Relaxed structures from a DFT study of these cases:
- solid Fe(C18H26Si) (C18H26Si has SMILES CC1(C)C=C[C-]([Si](C)(C)[C-]2C=CC(C)(C)C=C2)C=C1); molecular crystal
- gaseous Fe(C18H26Si) (C18H26Si has SMILES CC1(C)C=C[C-]([Si](C)(C)[C-]2C=CC(C)(C)C=C2)C=C1)

They can include metastable forms, forms that only their symmetry keeps from distorting, and reference structures, such as a clean host or a free molecule. Many lattices were held, and may come from another functional.

The crystal (Fe(C18H26Si)), relaxed in rev-vdW-DF2 with the lattice free:
{"group": "P2_1/c", "cell": {"a": 12.267, "b": 8.227, "c": 16.789, "beta": 102.63}, "sites": [["C", "4e", 0.0507, 0.54, 0.2528], ["C", "4e", 0.0606, 0.203, 0.0551], ["C", "4e", 0.1631, 0.6238, 0.2569], ["C", "4e", 0.1641, 0.6969, 0.1742], ["C", "4e", 0.1674, 0.0563, 0.5208], ["C", "4e", 0.1702, 0.238, 0.5357], ["C", "4e", 0.187, 0.7449, 0.3283], ["C", "4e", 0.1954, 0.1639, 0.9639], ["C", "4e", 0.2565, 0.5012, 0.2616], ["C", "4e", 0.2632, 0.2442, 0.6117], ["C", "4e", 0.264, 0.7451, 0.6553], ["C", "4e", 0.2668, 0.5291, 0.0174], ["C", "4e", 0.3625, 0.5517, 0.2491], ["C", "4e", 0.3677, 0.1687, 0.6133], ["C", "4e", 0.3707, 0.684, 0.1935], ["C", "4e", 0.3739, 0.025, 0.5646], ["C", "4e", 0.3913, 0.0769, 0.3274], ["C", "4e", 0.4716, 0.6768, 0.5506], ["Fe", "4e", 0.2646, 0.5094, 0.1376], ["H", "4e", 0.0093, 0.7153, 0.4986], ["H", "4e", 0.0179, 0.1297, 0.2579], ["H", "4e", 0.0349, 0.0484, 0.7023], ["H", "4e", 0.0404, 0.2263, 0.6057], ["H", "4e", 0.0491, 0.0242, 0.8101], ["H", "4e", 0.0668, 0.0736, 0.073], ["H", "4e", 0.0845, 0.7378, 0.1361], ["H", "4e", 0.0875, 0.5006, 0.9924], ["H", "4e", 0.1277, 0.6527, 0.8182], ["H", "4e", 0.1302, 0.1857, 0.9082], ["H", "4e", 0.1798, 0.6828, 0.3853], ["H", "4e", 0.1975, 0.0321, 0.9771], ["H", "4e", 0.252, 0.1122, 0.795], ["H", "4e", 0.2593, 0.1616, 0.1573], ["H", "4e", 0.2595, 0.662, 0.6037], ["H", "4e", 0.2608, 0.6488, 0.9883], ["H", "4e", 0.272, 0.7059, 0.8364], ["H", "4e", 0.2766, 0.1991, 0.9513], ["H", "4e", 0.3403, 0.0489, 0.3722], ["H", "4e", 0.3488, 0.1741, 0.2871], ["H", "4e", 0.3884, 0.6272, 0.5232], ["H", "4e", 0.3933, 0.5318, 0.7894], ["H", "4e", 0.4363, 0.0244, 0.7713], ["H", "4e", 0.4411, 0.2048, 0.66], ["H", "4e", 0.4782, 0.077, 0.916], ["H", "4e", 0.489, 0.2141, 0.9996], ["Si", "4e", 0.4664, 0.6455, 0.1194]]}

A free molecule (18 C, 1 Fe, 26 H and 1 Si atoms), relaxed in rev-vdW-DF2:
46
pbc="F F F"
H 3.028 0.113 2.689
H 3.096 -1.606 3.17
H 2.174 -0.438 4.159
H 0.099 -1.899 3.945
H 1.018 -3.064 2.959
H -0.503 -2.368 2.329
H -2.952 -3.177 -0.609
H -3.872 -2.012 0.377
H -2.187 -2.416 0.815
H -2.997 -0.059 -2.725
H -4.35 -0.624 -1.704
H -3.428 -1.792 -2.693
H 2.643 0.821 -2.967
H 2.039 2.334 -3.678
H 3.365 2.372 -2.486
H 1.754 4.414 -0.757
H 0.095 4.049 -0.234
H 0.428 4.376 -1.949
H 1.619 -2.329 0.519
H -0.518 0.379 2.811
H -0.614 -2.392 -1.488
H -2.751 0.316 0.804
H 2.504 -0.544 -0.944
H 0.264 2.293 1.458
H 0.69 -0.596 -2.574
H -1.55 2.241 -0.172
C 2.449 -0.714 3.127
C 0.402 -2.151 2.916
C -2.873 -2.244 -0.027
C -3.344 -0.879 -2.08
C 1.19 -0.999 2.29
C -2.37 -1.101 -0.91
C 2.418 1.876 -2.75
C 0.825 3.894 -1.042
C 1.486 -1.287 0.831
C 0.301 0.214 2.102
C -0.943 -1.356 -1.352
C -2.127 0.145 -0.081
C 1.998 -0.268 -0.013
C 0.746 1.319 1.33
C -0.19 -0.33 -1.98
C -1.442 1.257 -0.637
C 1.643 1.119 0.211
C -0.419 1.06 -1.642
Si 1.17 2.081 -1.368
Fe -0.015 -0.026 0.017
